DFT results

Al3NO7 [R3m, #160] by PBEsol → static dielectric constant ε_0 8
Pb2SeTe, sheet by evGW0@r2SCAN → computed direct gap E_g,dir 1.883 eV
AlGa2N2P [P3m1, #156] by PET-OMat-S (machine-learned potential) → single-crystal elastic constant C44 65.18 GPa, Voigt-Reuss-Hill Poisson ratio ν_VRH 0.263, Vickers hardness (empirical model) 10.45 GPa, polycrystalline longitudinal sound velocity 6.965 km s⁻¹, polycrystalline transverse sound velocity 3.953 km s⁻¹, Debye temperature derived from elastic moduli 541.8 K
AlCuF6 [P3, #143] by SevenNet-l3i5 (machine-learned potential) → polycrystalline transverse sound velocity 3.376 km s⁻¹, Debye temperature derived from elastic moduli 484.1 K
Zn3Al3Si2TaO14 [P321, #150] by PBE0 → computed direct gap E_g,dir 6.080 eV
Lu2FeO4 [I4/mmm] by PBEsol → formation enthalpy -2.6 eV per atom
Cu4AuRh [Pmmm, #47], (001) plane strained biaxially by -3% by r²SCAN (remark: doubtful) → ΔE vs. the undeformed cell 11.29 meV per atom
ordered ZrS0.5Se1.25Te0.25 [P3m1, #156], (0001) plane strained biaxially by -1.5% by HSE06+D3(BJ) → computed E_g 0.0 eV
InNi3 [P63/mmc, #194], -2.4% [0001] uniaxial strain, lateral dimensions fixed by PET-OMat-S (machine-learned potential) → ΔE vs. the undeformed cell 6.767 meV per atom, σ_uniaxial (tensile > 0) -7.116 GPa
Au2InSb [P4/mmm, #123] by r²SCAN → V/N 23 A^3/atom
C6Cl2N2S4 [P21/c], -1.2% biaxial strain in the (001) plane by rVV10 → electron band mass 1.34 m_0
AlAu7 [Fm-3m, #225] by HSE06 → computed E_g 0.0 eV